Ba2Au5Ga, (100) surface slab, film thickness ~10 Å, plane indexed on the ordered lattice, Ag replacing the outermost Au atoms by HSE06 hybrid DFT => E_vac − E_F 3.4 eV